Within PBE0-D3(BJ) on r²SCAN+rVV10 geometries, one HCl molecule in low-density amorphous form of SiO₂ (at the bottleneck of one simulation cell, within a ring of 9 Si and 9 O, centered 2.44 Å from the nearest atom of the unperturbed glass, shortest contact H···O 1.67 Å) (remark: not checked against measurements; the glass is a bond-switching model; the top is approximate, as no saddle converged) is found to have an ETS − E_gas for permeation (TS: highest point of the easiest path through the glass, gas: free-gas reference state) of -0.06 eV and an overall diffusion barrier along the optimal minimum-energy path (MEP) through the glass, referenced to the lowest-energy site of 0.35 eV. Within HSE06 hybrid DFT, Gd-doped wurtzite Al₀.₈₃Sc₀.₁₇N with Gd on 2.08% of cation sites (stress-free, Al₃₉Sc₈GdN₄₈ SQS supercell, one configuration) is found to have an ε⊥(0) relative to c at fixed strain of 8.70 and an ε33^S (static) of 10.95. Within PBEsol (partly with r²SCAN force constants) + T-matrix and Boltzmann transport, substitutional gallium on the aluminum site (Ga_Al) in α-Al₂O₃ (R3̄c, rhombohedral) (off-site Ga, q = -2, direction-averaged, carrier scattering not included) (remark: the same calculation in r2SCAN missed its lab check on dopants that give free carriers; the defect's scattering is probably a little low; may not be converged in the phonon mesh) is found to have a threshold defect concentration (10% decrease in lattice thermal conductivity κ_lat, 300 K) of 1.8e+19 cm⁻³ and a threshold defect concentration (50% decrease in lattice thermal conductivity κ_lat, 300 K) of 2.9e+20 cm⁻³. An O atom (bonded to 1 In and 3 Zn; 3.30 Å from the defect) at interstitial H (charge +1; as a hydroxyl; nearest metals Zn at 2.3 Å, In at 2.6 Å, In at 2.8 Å, In at 2.9 Å and Zn at 3.2 Å) in amorphous In-Zn-O with In:Zn = 1:2 was studied in HSE06 on r²SCAN geometries (remark: such values missed their lab check; a learned potential made the glass), where its NQCC C_Q for ¹⁷O equals 2.16 MHz. Within PBEsol on HSE06 geometries, substitutional gold on the hafnium site (Au_Hf) in m-HfO₂ (charge -2, spin 1/2, about C1 symmetry, nucleus: O with 2 Hf at 1.98 to 2.10 Å and 1 Au at 2.06 Å, 2.06 Å from the atom with the most spin) is found to have an a_iso(¹⁷O) of -53.0 MHz, an A_dip(¹⁷O) (A∥ = A_iso + 2A_dip) of -14.8 MHz, a ¹⁷O quadrupole coupling constant of -4.13 MHz and a site spin magnetisation (Voronoi-cell integration) of 0.096 electrons. Within harmonic transition-state theory on optB88-vdW//rev-vdW-DF2, the reaction Ru(CH2CHCHCH2)(PhEt)* + O* → Ru(PhEt)* + CH2CHCHCH2O* on Ru(10-15) (PhEt: ethylbenzene) (remark: the same calculation in rev-vdW-DF2 missed its lab check on barriers; only an estimate, as no saddle converged) is found to have a common logarithm of the rate constant of the forward reaction in s⁻¹ per site, at 200 °C and unit coverages of 1.4, a common logarithm of the rate constant of the forward reaction in s⁻¹ per site, at 300 °C and unit coverages of 3.3, a common logarithm of the rate constant of the forward reaction in s⁻¹ per site, at 400 °C and unit coverages of 4.7 and a log10 kb (s⁻¹ per site, unit coverages) at 300 °C of -1.3. layered hexagonal (held flat) AlN with Lu on 16.7% of the cation sites (stress-free, one quasi-random Al40Lu8N48 cell) was studied in DFT (PBEsol) (remark: not checked against measurements), where its a lattice parameter equals 3.394 angstrom and its lattice constant c equals 4.301 angstrom. Ga2O3 (C2/m) (β-gallia-type structure, axes b < c < a, β = 104°, in tension along [10-1], other stresses relaxed) was studied in r2SCAN meta-GGA, where its length of the most stretched Ga–O bond at 0% tensile strain equals 2.016 angstrom, its length of the most stretched Ga–O bond at 1% tensile strain equals 2.027 angstrom, its length of the most stretched Ga–O bond at 2.5% tensile strain equals 2.045 angstrom, its length of the most stretched Ga–O bond at 5% tensile strain equals 2.092 angstrom, its length of the most stretched Ga–O bond at 7.5% tensile strain equals 2.156 angstrom and its length of the most stretched Ga–O bond at 8.8% tensile strain equals 2.209 angstrom.